{"compound": "Ge2Sn4SiC", "space_group": "Amm2", "system": "+1.6% [100] uniaxial strain", "method": "PBEsol", "lowest optical-branch frequency at the BZ center (negative for an imaginary mode) [1/cm]": 38.47}
{"compound": "GaAsS4", "space_group": "I-4", "system": "same cell size and shape as InAsS4", "method": "r2SCAN", "lowest optical-branch frequency at the BZ center (negative for an imaginary mode) [1/cm]": 83.27, "mean electronic dielectric constant ε_∞": 5.041, "long-wavelength refractive index n_∞ averaged over polarisation directions": 2.245, "birefringence Δn (n_e − n_o)": 0.092}
{"compound": "TiMo2Si2C5", "space_group": "P3m1", "method": "PBEsol", "lowest optical-branch frequency at the BZ center (negative for an imaginary mode) [1/cm]": 59.55}
{"compound": "CsCuAlF6 (cesium copper aluminum fluoride)", "space_group": "C2", "method": "PBEsol", "lowest optical-branch frequency at the BZ center (negative for an imaginary mode) [1/cm]": 57.24}
{"compound": "TaMoN2 (tantalum molybdenum nitride)", "space_group": "Pmm2", "method": "PBEsol", "lowest optical-branch frequency at the BZ center (negative for an imaginary mode) [1/cm]": 175.8, "e-ph coupling constant": 0.486, "mean free path of electrons at room temperature [nm]": 6.333}
{"compound": "indium(III) nitride (InN)", "space_group": "P-6m2", "method": "PBEsol", "lowest optical-branch frequency at the BZ center (negative for an imaginary mode) [1/cm]": 202.3}
{"compound": "Cu2HgBr2I2", "space_group": "P1", "method": "PBEsol", "lowest optical-branch frequency at the BZ center (negative for an imaginary mode) [1/cm]": 32.87}
{"compound": "Ga3Al3P4As2", "space_group": "Pmm2", "method": "PBEsol", "lowest optical-branch frequency at the BZ center (negative for an imaginary mode) [1/cm]": 66.19}
{"compound": "AgNCO", "space_group": "Cmcm", "system": "-2% (100) biaxial strain", "method": "HSE06+D3", "remark": "doubtful: it relaxed to a cell whose proportions differ from the given one's by over 8%", "lowest optical-branch frequency at the BZ center (negative for an imaginary mode) [1/cm]": -25.88}
{"compound": "HgBe3S2Se2", "space_group": "Pmm2", "system": "-0.8% (001) biaxial strain", "method": "PBEsol", "lowest optical-branch frequency at the BZ center (negative for an imaginary mode) [1/cm]": 30.54, "mean electronic dielectric constant ε_∞": 7.074, "long-wavelength refractive index n_∞ averaged over polarisation directions": 2.660}
{"compound": "BaPdLiGa intermetallic", "space_group": "R3m", "system": "same cell size and shape as BaPdCuGa", "method": "r2SCAN", "lowest optical-branch frequency at the BZ center (negative for an imaginary mode) [1/cm]": 41.35}
{"compound": "Ag2CdGeS4", "space_group": "I-4", "system": "+0.75% (001) biaxial strain", "method": "PBEsol", "lowest optical-branch frequency at the BZ center (negative for an imaginary mode) [1/cm]": 27.93}
{"compound": "BaSrAg4Ge2Si2", "space_group": "Amm2", "system": "+3% (001) biaxial strain", "method": "r2SCAN", "lowest optical-branch frequency at the BZ center (negative for an imaginary mode) [1/cm]": 39.54}
{"compound": "InCu4Sn intermetallic", "space_group": "F-43m", "method": "PBEsol", "lowest optical-branch frequency at the BZ center (negative for an imaginary mode) [1/cm]": 56.46, "e-ph coupling constant": 0.274, "mean free path of electrons at room temperature [nm]": 15.96}
{"compound": "half-Heusler HfRhAs", "method": "PBEsol", "lowest optical-branch frequency at the BZ center (negative for an imaginary mode) [1/cm]": 178.2}
{"compound": "Cs2PtF4Cl2", "space_group": "I4/mmm", "method": "WC", "lowest optical-branch frequency at the BZ center (negative for an imaginary mode) [1/cm]": 41.49}